DFT results

Crystal; Symmetry; Theory; Remark; Formation energy per atom [eV atom⁻¹]; expt.
In2CO; #187; GGA-PBEsol; -; -0.10; -
Sn2SiC3; #8; PET-OMat-S (machine-learned potential); -; 0.48; -
LaScSb2O6; #160; GGA-PBE; -; -2.36; -
Y2ScInN4; Cmme; PET-OMat-S+D3(BJ) (machine-learned potential); -; -1.42; -
Mg3Zn3S5Te; P3m1; PET-OMAD-S (machine-learned potential); -; -1.01; -
CdZnGeO4; #74; GGA-PBE; doubtful: it includes the strain energy of another functional's geometry; -1.39; -
α-GeSe; -; vdW-DF-cx; -; -0.29; formation enthalpy -50.3 kJ/mol (298.15 K, fluorine combustion calorimetry)
InSc2N3; #71; LDA; -; -1.75; -